Simulation summary

When RbKAuAs (space group Ama2, orthorhombic) (pressurized to 1.5 GPa) is calculated with r²SCAN, the lowest q = 0 optical phonon frequency ν<sub>opt</sub> (minus sign if imaginary) is 45.59 1/cm.
When rhodium(III) bromide (space group C2/m, monoclinic) (pressurized to 1 GPa) is calculated with HSE06+D3, the d<sub>max</sub> from Rh to its first coordination shell is 2.470 Å and the relative change in volume ΔV/V<sub>0</sub> is -5.254 %.
When RbSrRhF<sub>6</sub> (space group P312, trigonal) is calculated with DFT-LDA, the atomic volume is 16.2 A^3/atom.
When LiBaSF (space group P4/nmm, tetragonal) is calculated with r2SCAN+D4, the average electron effective mass is 0.71 mₑ.
We ran HSE on K<sub>2</sub>TlPO<sub>4</sub> (space group Imm2, orthorhombic) and found that its theoretical band gap is 5.06 eV.
When Y<sub>2</sub>Ni<sub>2</sub>Si (space group Immm, orthorhombic) is calculated with r2SCAN+rVV10, the density of states within about 0.2 eV of the Fermi energy is 0.662 states/eV per atom.
When La<sub>3</sub>Bi<sub>2</sub>Se (space group Immm, orthorhombic) is calculated with PET-OMAD-S (machine-learned potential), the lowest q = 0 optical phonon frequency ν<sub>opt</sub> (minus sign if imaginary) is 30.47 1/cm.
We ran rVV10 on ordered Mo<sub>0.5</sub>W<sub>0.5</sub>Te<sub>2</sub> (space group P-6m2, hexagonal) ((1,1) superlattice) and found that its isotropic average of the lattice thermal conductivity tensor at 300 K is 13.68 W m⁻¹ K⁻¹, its lattice thermal conductivity perpendicular to the c axis at 300 K is 19.70 W m⁻¹ K⁻¹ and its average lattice thermal conductivity of the isotopically pure crystal at 300 K is 14.28 W m⁻¹ K⁻¹.
We ran r2SCAN+D3(BJ) on Cu2SnSiO6 (space group Pmm2) (remark: not the ground state; without LO-TO splitting) and found that its ω<sub>max</sub>(Γ) is 956 1/cm.
We ran GGA-PBEsol on Nb3W2Mo (space group P2/m) and found that its density of states within about 0.2 eV of the Fermi energy is 0.591 states/eV per atom.
We ran SOGGA on ZnLa2N2 (space group I4/mmm) and found that its atomic volume is 17.3 A^3/atom.
We ran r²SCAN on ordered Hg<sub>0.75</sub>Zn<sub>0.25</sub>Se (space group R3m, rhombohedral) (ε<sub>biax</sub> = +1% in the (11-20) plane) and found that its a-axis length is 4.291 Å, its c lattice constant is 42.63 Å, its ρ is 7.278 g/cm^3, its mean distance to the closest neighbouring atom is 2.596 Å, its minimum first-shell distance around Hg is 2.658 Å and its d<sub>max</sub> from Hg to its first coordination shell is 2.673 Å.
We ran GW (G0W0@PBE) on Na<sub>2</sub>Ca<sub>2</sub>AsP (space group P-4m2, tetragonal) and found that its theoretical band gap is 2.51 eV.
We ran r2SCAN+D3(BJ) on HfTeSe (space group C2/m, monoclinic) and found that its mixing energy relative to HfSe<sub>2</sub> and HfTe<sub>2</sub> in the P-3m1 structure is 4.186 meV per atom.
We ran DFT-LDA on Sn<sub>3</sub>PO<sub>4</sub>F<sub>3</sub> (space group R3, rhombohedral) (remark: doubtful: it includes the strain energy of another functional's geometry) and found that its formation energy is -2.23 eV per atom.
When PbB<sub>2</sub>SnO<sub>6</sub> (space group R-3, rhombohedral) is calculated with HSE, the theoretical band gap is 5.00 eV.